Computed values

Within HISS, a Si dangling bond bonded to two O atoms and one Si atom near the interface between SiO2 and Si(110) (1.4 Å into the amorphous SiO2 from interface 1, total charge 0, reaction: Si-H + NH3 → Si-NH2 + H2) (remark: one path at one site in one model; an end point may not be fully relaxed; more than one step, with one saddle converged; the path dips below its start; not checked against measurements) is found to have a forward barrier of 0.96 eV.
Within r2SCAN, a dangling bond of Ge3≡Ge• type near the Ge(001)/HfO2 interface (0.6 Å into the Ge from interface 1, the upper (001) face of Ge against HfO2, total charge 0, reaction: Ge-H → bare Ge + H in a nearby bond) (remark: one path at one site in one model; a route with other bond changes is lower; not checked against measurements) is found to have a forward barrier of 1.84 eV and a reverse barrier of 0.70 eV.
V_O defect in the interface region of a-La2O3 on a-SiO2 (1.5 Å into the amorphous La2O3 from interface 2, total charge +1, reaction: H in the O vacancy → the vacancy + H on a nearby anion) was studied in r2SCAN (remark: one path at one site in one model; may include a change elsewhere in the stack; a lower spin state wasn't relaxed; not checked against measurements), where its forward barrier equals 2.66 eV, its reverse barrier equals 0.63 eV and its reaction energy (final less initial state) equals 2.03 eV.
Within HSE06, a normal Zr-O bond at the orthorhombic Hf0.5Zr0.5O2(100)/amorphous SiO2 interface (0.6 Å into the orthorhombic Hf0.5Zr0.5O2 from interface 1, total charge 0, reaction: Zr-O + H2O → Zr-OH + H-O) (remark: one path at one site in one model; a route with other bond changes is lower; not checked against measurements) is found to have a forward barrier of 0.27 eV and a reverse barrier of 0.68 eV.